We ran LDA on monoclinic NbSnS<sub>2</sub>Se<sub>2</sub> (Cm) and found that its DOS within ~0.2 eV of E<sub>F</sub> is 0.395 states/eV per atom.
When the (100) surface of D022 TiAl3 (I4/mmm) (7.6 Å film) is calculated with r2SCAN, the DOS within ~0.2 eV of E<sub>F</sub> is 0.661 states/eV per atom.
When the (010) facet of orthorhombic Ta<sub>2</sub>VCN<sub>2</sub> (Amm2) (4.5 Å slab) is calculated with LDA, the DOS within ~0.2 eV of E<sub>F</sub> is 0.818 states/eV per atom.
We ran LDA on an isolated sheet of monoclinic ordered TaS<sub>0.5</sub>Se<sub>1.5</sub> (Pm) (1-layer) and found that its DOS within ~0.2 eV of E<sub>F</sub> is 0.739 states/eV per atom.